{"compound": "CH₃C(CH₃)C(CH₃)CH₃(ads) on Ru(101̄1)", "method": "r2SCAN+rVV10//rev-vdW-DF2", "remark": "the same calculation in rev-vdW-DF2 missed its lab check", "E_ad (negative = bound) [eV]": -1.83, "ΔE_f [CH₄(g)/H₂(g) reference] [eV]": 3.22}
{"compound": "Ru(Me-amd)2(CO)2 adsorbed on Ru/Si-terminated CsCl-type RuSi(110)", "system": "Me-amd: N,N'-dimethylacetamidinate", "method": "optB88-vdW//rev-vdW-DF2", "remark": "the same calculation in rev-vdW-DF2 missed its lab check on binding energies", "free energy of adsorption with harmonic vibrational contributions at 200 °C and 10 Pa [eV]": 0.41, "free energy of adsorption with harmonic vibrational contributions at 300 °C and 10 Pa [eV]": 0.74, "free energy of adsorption with harmonic vibrational contributions at 400 °C and 10 Pa [eV]": 1.06}
{"compound": "surface dissociation step CH₃CH(CH₂)NC(CH₃)NCH(CH₃)CH₃* + * → CH₃CH(CH)NC(CH₃)NCH(CH₃)CH₃* + H* on Al/Co-terminated CoAl(110)", "method": "r2SCAN+rVV10//rev-vdW-DF2", "remark": "not checked against measurements; the program warned about an electronic state; the slab's lower magnetic state isn't used", "energy of reaction with all species adsorbed separately [eV]": -0.18}
{"compound": "gaseous BF2I", "system": "name: difluoroiodoborane", "method": "ωB97M-V//ωB97X-D3(BJ)", "energy of the optimised cation relative to the vertically ionised molecule [eV]": -0.22}
{"compound": "scandium trialuminide (Al₃Sc)", "system": "close-packed ledge of type A, with a fourfold microfacet, on (111)-oriented surfaces, L12 structure, unreconstructed, one layer high, from the vicinal (112) surface with terraces 6.7 Å wide, second lowest-energy edge termination in PBEsol at midway chemical potentials, whose least coordinated atom is Al with 7 neighbours, with 0.33 fewer Sc atoms per period than the crystal and its terraces would have", "method": "GGA-PBEsol", "step relaxation energy per period (unrelaxed minus relaxed) [meV]": -3, "excess broken bonds over the flat terrace per repeat unit of the step edge (bond length ≤ 3.46 Å)": 4, "translational period parallel to the ledge [Å]": 5.76, "height difference between adjacent terraces [Å]": 2.35}
{"compound": "gas-phase dissociation InMe2(NH2) → InMe(NH2) + CH3", "method": "B2GP-PLYP-D3(BJ)//ωB97X-D3(BJ)", "remark": "not checked against measurements", "D_0 [eV]": 2.67}
{"compound": "Zr(NEtMe)4 adsorbed on amorphous InGaZnO4 with 6.9 OH per nm²", "system": "not dissociated, surface concentration 0.43E14 cm-2", "method": "r2SCAN+rVV10", "remark": "one small patch, and a learned potential made the glass; the surface is metastable, as it has a lower form; at best metastable, as a reacted form is lower in r2SCAN+rVV10", "length of the shortest adsorbate-to-surface Zr-O bond [Å]": 2.22, "length of the shortest adsorbate-to-surface N-Ga bond [Å]": 2.00, "shortest O-H···N hydrogen bond length, from surface H to acceptor N [Å]": 2.33, "largest change in d(Zr–N) from the free to the adsorbed molecule [Å]": 0.260, "largest change in d(C–N) from the free to the adsorbed molecule [Å]": 0.032}
{"compound": "SrNiGe", "space_group": "No. 62", "system": "r2SCAN-optimized geometry with lattice parameters b < a < c", "method": "LAK + Boltzmann transport with a constant mean free path", "remark": "not checked against measurements", "transverse ordinary magnetoresistance Δρ/ρ_0 (three-axis mean, B × mean free path = 100 T·nm) [%]": 0.91, "transverse ordinary magnetoresistance Δρ/ρ_0 (three-axis mean, B × mean free path = 1000 T·nm) [%]": 40, "longitudinal orbital MR ratio [ρ(B) − ρ(0)]/ρ(0) at Bℓ = 100 T nm, three-axis mean [%]": 0.50, "longitudinal orbital MR ratio [ρ(B) − ρ(0)]/ρ(0) at Bℓ = 1000 T nm, three-axis mean [%]": 18}